1. Ta5W4Cu [P4/mmm, no. 123], (110) surface plane, 9.1 Å thin film: LDA work function 4.60 eV
2. Ga5Ge [Cmmm, no. 65], (010) surface plane, 17.9 Å thin film: LDA work function 4.50 eV